Calculated properties

MnGe4 (Im-3m)
functional: PBEsol
elastic stiffness coefficient c11: 109.4 GPa
elastic stiffness coefficient c12: 51.02 GPa
elastic stiffness coefficient c44: 41.67 GPa
VRH Poisson's ratio: 0.281
polycrystalline longitudinal sound velocity: 4.394 km s⁻¹
aggregate shear-wave velocity VS: 2.425 km s⁻¹

NiNbV2 (P4/mmm)
functional: PBEsol
elastic stiffness coefficient c13: 138.4 GPa
elastic stiffness coefficient c33: 297.1 GPa
elastic stiffness coefficient c44: 44.34 GPa
VRH Poisson's ratio: 0.403
polycrystalline longitudinal sound velocity: 5.666 km s⁻¹
aggregate shear-wave velocity VS: 2.285 km s⁻¹

SnHf2S4Se2 (P-3m1)
functional: rVV10
harmonic mean of the directional hole effective masses: 0.606 mₑ
Voigt–Reuss–Hill shear modulus: 21.30 GPa
E_VRH: 53.58 GPa
elastic stiffness coefficient c11: 123.9 GPa
elastic stiffness coefficient c12: 27.50 GPa

Ge5SSeTe3 (R3m)
functional: rev-vdW-DF2
calculated lowest direct band-gap energy E_dir: 0.481 eV

potassium aluminate (KAlO2) (P-3m1)
functional: r2SCAN
formation energy per atom: -2.60 eV per atom
measured: KAlO2 (Pbca): formation enthalpy = -1141 kJ/mol (298 K)

kesterite CZTS, uniaxial ε_[001] = +3%, ε⊥ = 0
functional: HSE06
calculated band gap: 1.38 eV

ScHfIrCu (F-43m)
functional: HSE06
remark: without LO-TO splitting
highest Γ-point phonon frequency: 242 cm⁻¹

ordered Sn0.5Ge0.5S0.75Se0.25 (Cm), +2% equibiaxial strain in (001), other strain components zero
functional: LDA
strain-induced change in total energy: 6.575 meV per atom
average of the two in-plane principal stresses (tension taken as positive): 2.287 GPa